SrPdSb in P63/mmc by r2SCAN+rVV10 → V/N 27.0 A^3/atom
trigonal LaNiF7 in P312 by r2SCAN+U → V/N 16.3 A^3/atom